Calculated properties

Rh$_{6}$Sn$_{5}$B$_{2}$ (P$\bar{6}$2m), holes
functional: HSE06 + spin-orbit coupling
peak relaxation-time-normalized power factor at 300 K: 1.2 ×10¹⁰ W/(m K² s)
peak relaxation-time-normalized power factor at 600 K: 1.9 ×10¹⁰ W/(m K² s)
peak relaxation-time-normalized power factor at 900 K: 1.6 ×10¹⁰ W/(m K² s)

GaCl2 (Pnna)
functional: r2SCAN+rVV10
u$_{rms}$(Ga) along a at 298 K: 0.186 Å
u$_{rms}$(Ga) along b at 298 K: 0.202 Å
root-mean-square displacement of gallium along the c axis at 298 K: 0.200 Å
u$_{rms}$(Cl) along a at 298 K: 0.174 Å
u$_{rms}$(Cl) along b at 298 K: 0.198 Å
root-mean-square displacement of chlorine along the c axis at 298 K: 0.189 Å